First-principles data

r2SCAN+D3(BJ) gives OsO2Cl2 (Fmmm) a V/N of 19.0 Å³ per atom.

hybrid DFT (HSE06) predicts that Mg_Ag in AlCu₅AgPt (No. 160) (1 out of 4) has an electronic density of states near the Fermi level (within about 0.4 eV) of 0.270 states/eV per atom.

hybrid DFT (HSE06) gives Mg substituting for P (site 2 of 5) in BeP2 (C2/c) (1 in 32) a computed width of the largest electronic gap close to E_F of 0.213 eV, a computed E_LUMO − E_HOMO of 0.213 eV, a net μ_spin per cell of 1 Bohr magnetons and a maximum site-projected spin moment of 0.068 Bohr magnetons.

PET-OMat-S (machine-learned potential) gives BiSc₂La₂Sb (No. 107) a bulk elastic modulus of 58 GPa.

DFT-PBEsol predicts that As substituting for P in CaRh2P2 (I4/mmm) (10% As) has an electronic density of states near the Fermi level (within about 0.4 eV) of 0.535 states/eV per atom.

DFT (r2SCAN) predicts that Ge_Al (site 1 of 6) in ordered Ta₀.₂₅Nb₀.₇₅Al₃ (No. 10) (1 out of 24) has a lattice parameter along the a axis of 5.070 angstrom, a b lattice parameter of 5.420 angstrom, a lattice parameter c of 9.188 angstrom, an average distance from the dopant site to its 12 nearest neighbors of 2.823 angstrom and a relative variation of the volume per atom of 0.002 %.

hybrid DFT (HSE06) predicts that Mn_Ni in NiNa₂KO₂ (No. 139) (1 out of 5) has a net μ_spin per cell of 8 Bohr magnetons and a maximum site-projected spin moment of 3.446 Bohr magnetons.

EAM (force field) gives Pt4NiAl2Co3 (Amm2) a bulk elastic modulus of 193 GPa.

AM05 predicts that Al_Fe in FeMn (No. 187) (1 out of 18) (remark: doubtful: it includes the strain energy of another functional's geometry) has a substitution energy of 0.05 eV.

DFT-PBEsol gives the (110) surface of IrNiO4 (I41md) (4.4 Å film) a WF of 6.42 eV.

hybrid DFT (HSE06) gives the (110) surface of NaGaO2 (I-42d) (5.5 Å film) a computed E_g^dir of 3.993 eV.

PET-OMat-S (machine-learned potential) gives Snᵢ⁰ in SnCa₃ (No. 194) (tin-rich, 24 atoms/cell) an energy of formation of -0.40 eV.